{"compound": "silicon nitride wet-etch step in which aqueous HF with acetic acid breaks the Si-N bond of the model cluster Si(OH)3-N(SiH3)2", "system": "explicit solvation by 3 extra waters, 1 molar etchant in preassociated form, associative channel", "method": "LC-ωPBE-D3(BJ)/SMD//B3LYP-D4", "remark": "this method missed its lab check", "Gibbs free energy of the reactant complex relative to the separated reactants at 25 °C [kJ/mol]": 13.7, "ΔG of TS1 for Si-F bond formation at 25 °C with respect to the separate reactants [kJ/mol]": 59.1, "G(first intermediate, adduct) − G(separated reactants) at 25 °C [kJ/mol]": 31.1, "Gibbs energy ΔG at 25 °C of transition state 2 (2 hydrogen transfers) referenced to infinitely separated reactants [kJ/mol]": 65.3, "G(INT2, adduct) − G(separated reactants) at 25 °C [kJ/mol]": 14.6, "TS3 free energy vs. free reactants (Si-N bond rupture, 25 °C) [kJ/mol]": 25.7}
{"compound": "Hf2Si2O5N2 in the amorphous state", "system": "reaction Hf-O + H2O → Hf-OH + H-O of one molecule with one Hf-O bond, one bond selected for low ETS, r = 2.21 Å, CN(attacked Hf) = 6 O, CN(leaving O) = 3 Hf, θ(Hf–O–Hf) = 99° and 137° relative to the bond", "method": "r2SCAN on r2SCAN+rVV10 geometries", "remark": "not checked against measurements; a learned potential made the glass; other bonds change too; the search is unsure in glasses with a metal", "ΔE(free molecule + empty glass → pre-reaction complex) [eV]": -1.55}
{"compound": "single gas-phase pair of neutral Ag and Cs atoms", "system": "lowest-energy state found, separate α and β spatial orbitals", "method": "scalar-relativistic r2SCAN", "difference between the numbers of majority- and minority-spin electrons at 2.6 Å": 0.00}
{"compound": "low-density amorphous InGaZnO4 (5.24 g/cm³)", "system": "Ga atom (bonded to 4 O; 3.50 Å from the defect) at an O vacancy holding one H (charge -1; as H on metal; the missing O was bonded to 2 Ga and 1 Zn; nearest metals Ga at 1.8 Å, Ga at 1.9 Å, Zn at 2.4 Å, Zn at 3.1 Å and Zn at 3.3 Å)", "method": "LAK on r2SCAN geometries", "remark": "such values missed their lab check; a learned potential made the glass; metals trap two of the electrons, and in HSE06 such forms are almost never as stable as charge +1", "⁷¹Ga quadrupole coupling constant (C_Q) [MHz]": -8.8}
{"compound": "gas-phase reaction TaF5(NH3) → TaF5 + NH3", "method": "CCSD(T)//PBE0-D3(BJ)", "remark": "not checked against measurements", "bond dissociation enthalpy at 298 K [kJ/mol]": 130.9}
{"compound": "gas-phase reaction MoCl3(OiPr)2 → MoCl2(OiPr)2 + Cl", "method": "ωB97M-V//PBE0-D3(BJ)", "bond dissociation enthalpy at 298 K [kJ/mol]": 260.4, "reaction free energy at 298 K and 1 bar [kJ/mol]": 217, "reaction free energy at 500 K and 1 bar [kJ/mol]": 188, "reaction free energy at 700 K and 1 bar [kJ/mol]": 160}
{"compound": "cyclopentadiene adsorbed on Ru(0001)", "method": "optB88-vdW//rev-vdW-DF2", "remark": "the same calculation in rev-vdW-DF2 missed its lab check", "adsorbate binding energy (negative = attractive) [eV]": -2.21, "energy of formation from CH4(g) and H2(g) [eV]": 3.76}
{"compound": "gas-phase dissociation Mo(CO)2(CNMe) → Mo(CO)2 + CNMe", "system": "CNMe: methyl isocyanide", "method": "B2GP-PLYP-D3(BJ)//ωB97X-D3(BJ)", "remark": "not checked against measurements; a ground state's spin is unsure", "bond strength (BDE, 0 K) [eV]": 2.75}
{"compound": "reaction F3NO(g) + e⁻ → NF3(g) + O⁻(g)", "method": "ωB97M-V//ωB97X-D3(BJ)", "remark": "not checked against measurements", "thermochemical onset at 0 K [eV]": 1.42}
{"compound": "cubic Y2O3", "space_group": "Ia-3, #206", "system": "missing oxygen atom, charge 0, atom: O with 4 Y at 2.25 to 2.34 Å, 4.6 Å from the defect", "method": "HSE06 ΔSCF on r2SCAN geometries", "remark": "such values missed their lab check", "O 1s core-level shift relative to the perfect crystal [eV]": 0.03}
{"compound": "gaseous Bi(nPr)3", "method": "PBE0-D3(BJ)", "dipole moment μ [D]": 0.14, "HOMO eigenvalue [eV]": -6.27, "calculated HOMO-LUMO separation [eV]": 6.07, "ZPE correction to the electronic energy [kJ/mol]": 735.1, "entropy at 298 K and standard pressure [J/(mol K)]": 529, "strongest IR band position (harmonic) [cm⁻¹]": 3115}
{"compound": "Pca21-phase Hf0.5Zr0.5O2 doped with 6.25% Al and 6.25% Gd (cation-site basis) and containing 3.12% compensating O vacancies (O-site basis)", "system": "stress-free, one Hf14Zr14Al2Gd2O62 SQS, monodomain, 1 = long axis, 3 = polarization direction with fluorite as the nonpolar reference", "method": "GGA-PBEsol", "remark": "not checked against measurements", "C44 [GPa]": 57, "C55 [GPa]": 52, "C66 [GPa]": 93}
{"compound": "aminated m-HfO2(001) surface with bridging NH2 and bridging OH coverages of 3.8 and 3.8 nm⁻², respectively", "system": "C atom (bonded to 2 O and C, and to N of the surface) of intact adsorbed acetic acid, areal coverage of 0.95 per square nanometer", "method": "r2SCAN+rVV10", "remark": "the surface is metastable, as it has a lower form; at best metastable, as a reacted form is lower; a bond of the surface opens", "min. C-O bond distance [angstrom]": 1.38, "max. C-O bond distance [angstrom]": 1.40, "d_C-C [angstrom]": 1.52, "bond length between adsorbate C and surface N [angstrom]": 1.49, "vertical position with respect to the top non-H surface atom prior to adsorption [angstrom]": 1.1}
{"compound": "OH-terminated α-cristobalite SiO2(101) bearing 4.9 single Si–OH groups per square nanometer", "system": "N atom (in a molecule with no bond to the surface; bonded to 2 H and C; accepting an H bond from O, donating an H bond to O) of intact adsorbed (3-aminopropyl)triethoxysilane, areal coverage of 0.61 per square nanometer", "method": "PBEsol ΔSCF on r2SCAN+rVV10 geometries", "remark": "its lab check passed, but had no case like this", "nitrogen 1s ionisation energy referred to the adsorbate-free surface's vacuum level after calibration against a single measured line [eV]": 405.02}
{"compound": "theta-Al2O3", "system": "oxygen divacancy, lowest-energy structure taken separately for each charge", "method": "DD-r2SCAN", "remark": "not checked against measurements", "algebraically smallest eigenvalue of Pij, the elastic dipole tensor, in the +2 charge state with EF at the valence-band edge (positive if the crystal expands) [eV]": -2.1, "intermediate principal value of the elastic dipole tensor (positive = expansive) for charge state +2, Fermi level at the VBM [eV]": 1.8, "largest elastic dipole eigenvalue at charge +2, Fermi energy at the valence-band maximum (positive if the lattice expands) [eV]": 7.7}
{"compound": "bare monoclinic ZrO2(-111)", "system": "F atom (bonded to 2 Zr of the surface) of reacted ClF3 (split into ClF (on O and Zr) and 2 × F (on Zr)), coverage 0.75 per nm²", "method": "r2SCAN+rVV10", "remark": "other products may be lower", "min. F-Zr bond length (to surface) [angstrom]": 2.08, "longest F–Zr bond length to the surface [angstrom]": 2.24, "vertical position with respect to the top non-H surface atom prior to adsorption [angstrom]": 0.0}
{"compound": "the gas-phase dissociative ionization e⁻ + NHBr2 → NHBr + Br⁺ + 2 e⁻", "method": "r2SCAN-D4//ωB97X-D3(BJ)", "remark": "not checked against measurements", "thermochemical onset at 0 K [eV]": 13.35}
{"compound": "Ti-decorated Σ3(111)/[1-10] coherent twin GB in fcc-Rh", "system": "1.33 solute atoms/nm²", "method": "r2SCAN meta-GGA", "remark": "this method missed its lab check", "lowest segregation energy E_seg,min with respect to the most stable solute site in bulk Rh (negative if bound) [eV]": -0.10}
{"compound": "the gas-phase dissociation AlHI⁺ → AlI + H⁺", "method": "ωB97M-V//ωB97X-D3(BJ)", "remark": "not checked against measurements", "0 K dissociation energy [eV]": 7.82}
{"compound": "unmodified tungsten (110)", "system": "ordered monolayer of the phosphonic acid C8H19O3P (R-PO(OH)2 → RPO3* + H2, R = octyl), coverage 3.54 molecules nm⁻², 1 per surface cell", "method": "optB88-vdW on rev-vdW-DF2 geometries", "remark": "not checked against measurements; noisy by about 0.05 eV", "substrate work function before coating [eV]": 5.06}
{"compound": "clean (100) surface of silicon with p(2×2) ordering of buckled dimers", "system": "O atom (bonded to C, and to Si of the surface; O-C 1.20 Å, O-surface Si 1.95 Å) of intact adsorbed Mo(CO)6, areal coverage of 0.85 per square nanometer", "method": "HSE06 ΔSCF on r2SCAN+rVV10 geometries", "remark": "its lab check passed, but had no case like this; at best metastable, as a reacted form is lower; less sure, as electrons probably drifted into a level that the hole pulls down", "oxygen 1s ionisation energy referred to the adsorbate-free surface's vacuum level after calibration against a single measured line [eV]": 538.66}
{"compound": "Al substituting for Rh at the Σ3 (112)[1-10] symmetric tilt grain boundary in CsCl-type RhAl", "system": "one antisite atom per 0.87 nm²", "method": "GGA-PBEsol", "remark": "not checked against measurements", "ΔW_sep per antisite atom (Rice-Wang, negative for embrittlement), antisite atom in its lowest-energy site on either fracture surface [eV]": -1.69}
{"compound": "reactant complex of the gas-phase abstraction WH2Cp2 + NH2 → WHCp2 + NH3", "system": "doublet spin state", "method": "PBE0-D3(BJ)//ωB97X-D3(BJ)", "remark": "not checked against measurements; strong spin-orbit coupling is left out", "ΔH(298 K) relative to separated reactants [kJ/mol]": -15.5}
{"compound": "gas-phase abstraction from SiH2(CH3)2 by OH to form SiH(CH3)2 and H2O", "method": "transition-state theory with Eckart tunneling on r2SCAN-D4//ωB97X-D3(BJ)", "remark": "overstated, as the saddle lies below the reactants", "base-10 logarithm of the limiting high-pressure rate constant k∞ in cm³ molecule⁻¹ s⁻¹ at 100 °C": -10.5, "base-10 logarithm of the limiting high-pressure rate constant k∞ in cm³ molecule⁻¹ s⁻¹ at 200 °C": -10.7, "base-10 logarithm of the limiting high-pressure rate constant k∞ in cm³ molecule⁻¹ s⁻¹ at 300 °C": -10.7, "base-10 logarithm of the limiting high-pressure rate constant k∞ in cm³ molecule⁻¹ s⁻¹ at 400 °C": -10.8}